{"formula": "RbMgBiBr6", "sg": "P312, no. 149", "xc": "PBEsol", "remark": "doubtful", "electron effective mass [m_e]": 0.90}
{"formula": "Gd3RbK2S6", "sg": "C2/m", "xc": "v2-sregTM", "remark": "doubtful", "electron effective mass [m_e]": 0.52}
{"formula": "Zn5S4Te", "sg": "I-4m2, no. 119", "xc": "PBEsol", "electron effective mass [m_e]": 0.15}
{"formula": "ZnCd3P8", "sg": "P1, no. 1", "xc": "r2SCAN", "electron effective mass [m_e]": 0.48}